DFT results

Pca2_1 HfO2:(Al,Ce) with 12.5% Al and 6.25% Ce on the cation sublattice and 3.12% charge-compensating V_O on the O sublattice, stress-free, one quasi-random Hf26Al4Ce2O62 cell, uniform polarization reversal with oxygen crossing the cation planes, through Pbcm by DFT-PBEsol (remark: not checked against measurements) → switching barrier Eb 174.5 meV per formula unit, E_reversed − E_initial (dopants fixed in place) 6.9 meV per formula unit, Ps along c (ΔP/2) 81.1 μC cm⁻²
tetragonal (P42/nmc) HfO2 with Al on 6.25% of the cation sites, compensating vacancies on 1.56% of the O sites and uncompensated vacancies on 3.12% of the O sites, stress-free, one quasi-random Hf30Al2O61 cell by DFT (LDA) (remark: not checked against measurements; the tetragonal cell is distorted, and is tetragonal only on average) → mean optical dielectric constant 5.46
ethylenediamine-assisted hydrolysis of the Si–Si bond in the silicon cluster model Si(OH)3-SiH3 in aqueous solution, 3 further explicit waters, etchant at 1 mol/L, associative path by ωB97M-V/SMD//B3LYP-D4 (remark: this method missed its lab check) → free energy of the pre-reaction complex with respect to the isolated reactants at 25 °C -2.1 kJ/mol, ΔG‡(TS1) relative to separated reactants (Si–O formation + 2 H transfers, 25 °C) 49.2 kJ/mol, free energy of intermediate 1 (adduct) at 25 °C with respect to the separated reactants 35.4 kJ/mol, Gibbs free energy ΔG at 25 °C of the second transition state, in which the Si–Si bond breaks, referenced to infinitely separated reactants 39.5 kJ/mol, ΔG of the second intermediate vs. separated reactants (bond broken, new group bound to the center, 25 °C) -2.8 kJ/mol, G_rel of intermediate 3 (bond cleaved, new substituent on the central atom, 25 °C, zero at isolated reactants) -0.4 kJ/mol
F-loss channel forming WSF⁻ in DEA to gaseous WSF2 by B2GP-PLYP-D3(BJ)//ωB97X-D3(BJ) (remark: not checked against measurements; a ground state's spin is unsure) → thermodynamic energy threshold E_thr at 0 K 4.17 eV
missing O atom with 2 H atoms added, near the boundary of amorphous HfO2 on amorphous InGa3Zn2O8, 2.5 Å into the amorphous InGa3Zn2O8 from interface 1 by hybrid DFT (HSE06) (remark: one site in one model; the glass itself may hold the carrier; the passivant doesn't stay bonded at the defect; includes a wider rearrangement of the stack; this method missed its lab check) → trap energy ET − EV for the +4/+2 transition, with respect to the a-InGa3Zn2O8 valence band 2.80 eV
F_Ti in Ti(0001) (site depth 2.2 Å), F relaxes off the site by rev-vdW-DF2 (remark: magnetic, but relaxed without spin; metastable, as a structure with a displaced host atom lies over 1 eV lower) → vertical offset of F above the highest atoms of the clean substrate -1.38 angstrom, shift of F from its lattice site 1.13 angstrom, distance from the fluorine atom to its nearest titanium neighbor 2.10 angstrom, AIM atomic charge q_F -0.88 e, largest atomic displacement in the host lattice 0.68 angstrom
gaseous silicon tetrafluoride (SiF4), Si atom (bonded to 4 F), isolated molecule by r2SCAN ΔSCF on r2SCAN+rVV10 geometries → Si 2p3/2 binding energy (referenced to the vacuum level, calibrated to one measured line) 111.87 eV, XPS chemical shift of Si 2p3/2 vs. Si bonded to 4 H in SiH4(g) 4.77 eV, initial-state component of the Si 2p3/2 binding energy shift with respect to Si coordinated by 4 H atoms in gaseous SiH4 3.60 eV, electronic relaxation part of the silicon 2p3/2 XPS shift, referenced to Si attached to 4 H in SiH4 vapour 1.17 eV
an isolated pair of neutral S and Bi atoms, lowest electronic state found, classical scattering by the repulsive part of the potential, by centre-of-mass energy by scalar-relativistic MP2 (remark: not checked against measurements; less sure, as one determinant describes the pair poorly) → momentum-transfer cross section at 3000 eV 0.762 Å²
thermal ALD of NiSi on Ni/Si-terminated NiSi(111) using Ni(PF3)4, Si2Cl6 and H2 in sequence, doses: 10 Pa for 2 s then 100 Pa for 10 s then 100 Pa for 10 s, with 5 s purges by a mean-field microkinetic model on r2SCAN+rVV10//rev-vdW-DF2 (worse than guessing on published processes) (remark: this model missed its lab check; no growth of NiSi; that may be false, as this functional puts deposition too far uphill) → net growth per cycle (GPC) of Ni at 100 °C 0.00 atoms/nm², net growth per cycle (GPC) of Si at 100 °C 0.00 atoms/nm², net growth per cycle (GPC) of Ni at 200 °C 0.00 atoms/nm², net growth per cycle (GPC) of Si at 200 °C 0.00 atoms/nm², net growth per cycle (GPC) of Ni at 300 °C 0.00 atoms/nm², net growth per cycle (GPC) of Si at 300 °C 0.00 atoms/nm²
gas-phase ion-pair dissociation e⁻ + RhFCl2 → RhFCl⁺ + Cl⁻ + e⁻ by B2GP-PLYP-D3(BJ)//ωB97X-D3(BJ) (remark: not checked against measurements; a ground state's spin is unsure) → thermodynamic energy threshold E_thr at 0 K 8.93 eV
gaseous SbH2(NEtMe), name: (ethylmethylamido)dihydridoantimony by ωB97M-V//ωB97X-D3(BJ) (remark: not checked against measurements; the ion is at best metastable) → IP_ad 7.49 eV, adiabatic electron affinity (AEA) -0.25 eV, anion vertical electron detachment energy (VEDE) 1.06 eV
Sc-substituted β-Ga2O3 (C2/m, Sc on Ga sites, Sc/(Sc+Ga) = 4.17 at.%, 1.6×10²¹ cm⁻³), periodic array of neutral dopants, site beside 6 O, at the undoped r2SCAN lattice, site symmetry m, no spin-orbit coupling by TASK on r2SCAN geometries (remark: not checked against measurements) → M_rms·V_cell for dopant scattering of electrons (q = 0.67 Å⁻¹, states 1.21 eV from Ec) 50 eV Å³
third transition state in the aqueous cleavage of the B-N bond of B(OH)2-NHSiH3 (a cluster model of SiBN) by acid hydrolysis with H3O⁺, 3 further explicit waters, etchant at 1 mol/L, associative path; at this point: B-N breaks by ωB97M-V/SMD//B3LYP-D4 → B(central)–N(leaving) Wiberg index 0.21, partial charge on the central B from IAO population analysis 0.94 e, IAO charge on the leaving N -0.95 e
am-InGaZnO4, O atom (bonded to 1 In and 2 Ga; 3.43 Å from the defect) at an O vacancy (charge +2; the missing O was bonded to 1 In and 2 Ga; nearest metals Ga at 1.9 Å, Ga at 2.2 Å, In at 2.3 Å, Zn at 2.8 Å and Zn at 2.9 Å) by LAK on r2SCAN geometries (remark: such values missed their lab check; a learned potential made the glass) → C_Q(¹⁷O) 5.10 MHz
gaseous Rh(acac)(chd), name: (acetylacetonato)(1,3-cyclohexadiene)rhodium by ωB97X-D3(BJ) → r(Rh-O) (center to ligand) 2.049 angstrom, shortest centre–ligand Rh–C bond distance 2.066 angstrom, longest centre–ligand distance r_max(Rh–C) 2.109 angstrom, O–Rh–O valence angle 90 °, O-Rh-chd angle 135 degrees
Ir(111) with a terrace Br coverage of 1.0 nm⁻², etch step *IrBr2 + *Br → IrBr3(g) (the Ir is an adatom, and takes Br from the terrace), 1.02 nm² cell by r2SCAN+rVV10 → interatomic Ir-Br distance in the activated complex (bond made by the reaction) 3.42 angstrom, length of the shortest of 3 scissile Ir-Br bonds in the transition-state geometry 2.46 angstrom, length of the longest of 3 scissile Ir-Br bonds in the transition-state geometry 3.86 angstrom, lower bound on the imaginary frequency of the first-order saddle point 23 1/cm